When Ag1 Fr2 Na1 S2 (space group C2/m) is calculated with hybrid DFT (HSE06) (remark: doubtful: it includes the strain energy of another functional's geometry), the ΔH_mix relative to FrAgS (Cmcm) and FrNaS (Cmcm) is -9.592 meV per atom.